Calculated properties

When CH2CHCH2O adsorbed on Co(0001) is calculated with rev-vdW-DF2, the q_Bader(ads) is -0.89 e, the ΔΦ (after minus before adsorption) at one adsorbate per 0.85 nm² is -0.87 eV and the harmonic ν_max of the adsorbate is 3024 1/cm.